crystal  space group  system  method  remark  result
Ba$_{3}$Ca$_{2}$SnS$_{6}$  C2, monoclinic  -  MACE-MPA-0 (machine-learned potential)  -  shear modulus (VRH average) 23.99 GPa; modulus of elasticity (Hill average) 59.61 GPa; Poisson's ratio ν$_{H}$ in the Hill approximation 0.243; longitudinal wave velocity of the polycrystalline aggregate 4.312 km/s; polycrystalline transverse sound velocity 2.514 km/s; Debye temperature from elastic constants 269.3 K
Pb5SSe2Te2  I4mm  -  hybrid DFT (HSE06)  doubtful: it includes the strain energy of another functional's geometry  ΔE$_{f}$ -0.5 eV/atom
Sc$_{2}$HfIr$_{2}$  P$\bar{3}$m1, trigonal  +2.25% uniaxial strain along [11-20]  HSE12s  -  calculated energy band gap 0.0 eV
BaIn$_{2}$PbO$_{6}$  R$\bar{3}$, rhombohedral  -  DFT (PBEsol)  -  frequency of the lowest Γ-point optical mode (negative values denote imaginary frequencies) 69.75 cm-1; average high-frequency dielectric constant 4.059; mean long-wavelength refractive index 2.015
ordered AlP$_{0.4}$As$_{0.6}$  I$\bar{4}$m2, tetragonal  at 1.5 GPa  DFT-LDA  -  calculated energy band gap 1.3 eV
γ'-MoC  -  at 12 GPa  DFT (PBEsol)  -  frequency of the lowest Γ-point optical mode (negative values denote imaginary frequencies) 157.6 cm-1
TiNbSe$_{4}$  P2/m, monoclinic  -2% biaxial strain in the (001) plane  HSE06+D3(BJ)  -  cell volume per atom 19 Å³ per atom
Fe3N2  I4/mmm  +0.75% uniaxial strain along [100]  DFT (r2SCAN)  not the ground state  magnetic moment 0.0 Bohr magnetons per atom